| formula | case | theory | remark | result |
|---|---|---|---|---|
| a-SiO2 with a surface OH coverage of 4.1 per nm² | reaction [C4H9O3P]H* + RuO4 → [C4H9O3P]ORuO2(OH)* at a full inhibitor layer of butylphosphonic acid (bound by BuPO3H2 + OH* → PC4H10O3* + H2O; 3.4 per nm²), less one molecule per cell,, in-plane cell area 1.45 nm² | HSE06-D3(BJ)//r2SCAN+rVV10 | not checked against measurements; one patch of a glass that a learned potential made; the slab has a lower form | reaction energy (from the separated reactants to the adsorbed products) -2.08 eV |
| a-InGaZnO4 cooled at a rate of 270 × 10¹² K/s | O atom (neighbours Ga at 1.87 Å (which has 4 O), Zn at 2.01 Å (4 O), Zn at 2.08 Å (4 O), In at 2.30 Å (6 O)), defect-free, melt-quenched sample 5 | r2SCAN ΔSCF | not checked against measurements; a learned potential made the glass | core-level O 1s binding-energy shift (relative to its element's mean in the defect-free film) 0.57 eV |